{"formula": "the gas-phase dissociative ionization e⁻ + PO2Cl → POCl + O⁺ + 2 e⁻", "xc": "B2GP-PLYP-D3(BJ)//ωB97X-D3(BJ)", "remark": "not checked against measurements", "thermochemical threshold energy at 0 K [eV]": 18.46}